Simulation summary

| Compound | Symmetry | System | Method | Frequency below which heat is carried in 100 nm grains (50%) [cm-1] | Frequency below which heat is carried in 100 nm grains (90%) [cm-1] |
|---|---|---|---|---|---|
| YScOSe2 | No. 129 | absolute temperature 300 K | r2SCAN | 98 | 411 |
| Zn2Sn2As3N | No. 5 | absolute temperature 300 K | r2SCAN | 57 | 121 |
| spinel Y2CdSe4 | Fd-3m | at 600 K | r2SCAN+rVV10 | 37 | 113 |
| PbZr3O4F6 | No. 225 | absolute temperature 300 K | r2SCAN | 117 | 288 |
| Nd2CoPtO6 | No. 14 | absolute temperature 300 K | r2SCAN+U | 65 | 175 |
| Gd4Si3S12 | No. 161 | absolute temperature 300 K | r2SCAN | 40 | 130 |
| Cu2CdSnSe2S2 | No. 42 | absolute temperature 300 K | r2SCAN | 37 | 85 |
| NiSbAsO6 | No. 163 | absolute temperature 300 K | r2SCAN+U | 109 | 284 |